DFT results

When the Si vacancy (V<sub>Si</sub>) in 3C-SiC (3C polytype, charge +1, spin 1/2, about C2v symmetry, nucleus: C with 4 Si at 1.89 to 1.90 Å, 5.43 Å from the atom with the most spin, mean of 4 alike) is calculated with HSE (remark: a lower, rearranged state exists; the state is in doubt; may be spin-contaminated), the smallest-magnitude principal value of the ¹³C hyperfine tensor is -7.32 MHz, the principal ¹³C hyperfine coupling constant of intermediate magnitude is -7.83 MHz, the largest-magnitude principal component of the carbon-13 HFC tensor is -12.0 MHz and the core-polarization contribution to the ¹³C isotropic hyperfine coupling constant is 1.04 MHz.
When interstitial N in C [Fd-3m] (charge 0, spin 1/2, about C2v symmetry, nucleus: C with 4 C at 1.56 to 1.60 Å, 2.54 Å from the atom with the most spin, mean of 2 alike) is calculated with HSE, the smallest-magnitude principal value of the ¹³C hyperfine tensor is 7.91 MHz, the principal ¹³C hyperfine coupling constant of intermediate magnitude is 8.32 MHz, the largest-magnitude principal component of the carbon-13 HFC tensor is 11.1 MHz and the core-polarization contribution to the ¹³C isotropic hyperfine coupling constant is 0.36 MHz.